1. a single Cl adatom on bare InAs(110): transition-state theory on HSE06//r²SCAN+rVV10 with r²SCAN+rVV10's prefactor (remark: the same calculation in r2SCAN+rVV10 missed its lab check on barriers; the program warned about an electronic state) surface-diffusion hop rate per path, lowest-barrier direction, 25 °C 340000 s⁻¹, surface-diffusion hop rate per path, lowest-barrier direction, 100 °C 7.3e+06 s⁻¹, surface-diffusion hop rate per path, lowest-barrier direction, 250 °C 2.4e+08 s⁻¹, surface-diffusion hop rate per path, lowest-barrier direction, 400 °C 1.7e+09 s⁻¹
2. reaction Hf(NH3)Cp2Cl2* → Hf(NH3)Cp2Cl* + Cl* on Hf/N-terminated HfN(100): rev-vdW-DF2 (remark: this method missed its lab check; no saddle, as the path falls straight to the products) peak energy of the proposed reaction pathway with respect to the adsorbed reactant 0.17 eV
3. amorphous oxide of Ga and Zn in the atomic ratio 5:1, Ga atom (bonded to 4 O; 3.04 Å from the defect) (the higher in shift of 2 such) at an O vacancy holding two H (charge 0; as two H on metals; the missing O was bonded to 3 Ga; nearest metals Ga at 1.8 Å, Ga at 2.1 Å, Ga at 2.2 Å, Ga at 3.1 Å and Zn at 3.4 Å): r2SCAN meta-GGA (remark: not checked against measurements; a learned potential made the glass; with the core hole its sign may differ) ΔEB(Ga 1s, initial state) with respect to the pristine-film Ga average 0.20 eV, defect-induced initial-state shift in the Ga 1s binding energy of the same atom 0.18 eV
4. hydroxylated monoclinic-phase ZrO2(-111) at 4.5 bridging OH per nm², reaction O-H* + Zr(NEt2)4 → O-Zr(NEt2)3* + HNEt2 (first ligand exchange), cell area 1.33 nm²: rev-vdW-DF2//r²SCAN+rVV10 (remark: not checked against measurements; includes a rearrangement of the surface) pre-reaction adsorption energy (negative = energetically favorable) -1.68 eV
5. Cl loss from adsorbed SiCl4 to give SiCl3* and Cl* on the Ni/Si termination of NiSi(111) after preadsorption of 2.6 PF3/nm², supercell area of 1.16 nm²: optB88-vdW//rev-vdW-DF2 (remark: the same calculation in rev-vdW-DF2 missed its lab check on clean surfaces' barriers) forward barrier Ea,fwd, referenced to the adsorbed reactant 0.69 eV, apparent activation barrier, referenced to the gas-phase reactant 0.14 eV, ΔΔE_TS (covered − clean, each vs. gas phase) 0.11 eV
6. Ti2N (space group P4_2/mnm), vacancy-mediated migration of Hf, substitutional on the Ti site, paired with V_Ti: PBEsol on r²SCAN geometries (remark: the same calculation in r2SCAN missed its lab check) Q at fixed vacancy concentration 2.23 eV
7. three-coordinated Si defect (2 × Si, 1 × O neighbors) near the interface of Si(001) with HfSiO4, 0.7 Å into the Si from interface 1, the upper (001) face of Si against HfSiO4, total charge 0, reaction: among the atoms of Si• + HCl, a step that breaks O-Hf and O-H and forms Si-H and Si-Cl: r²SCAN + harmonic transition-state theory (remark: one path at one site in one model; a more direct path may be much lower; only H's modes are counted; no tunnelling; not checked against measurements) KIE (kH/kD) of the reverse reaction at 125 °C 2.2, KIE (kH/kD) of the reverse reaction at 400 °C 1.7
8. amorphous oxide of In and Ga in the atomic ratio 1:5, O atom (of a hydroxyl; neighbours Ga at 1.87 Å (which has 4 O), Ga at 1.99 Å (5 O); H at 0.969 Å; 0.97 Å from the defect) at interstitial H (charge +1; as a hydroxyl; nearest metals Ga at 2.4 Å, Ga at 2.5 Å, Ga at 2.6 Å, Ga at 3.0 Å and Ga at 3.4 Å): r²SCAN with half a core hole (remark: such values missed their lab check; a learned potential made the glass) shift in the O K-edge absorption threshold with respect to the same atom without the defect 1.64 eV, shift in the center of gravity of the O K-edge absorption relative to the same atom without the defect 0.94 eV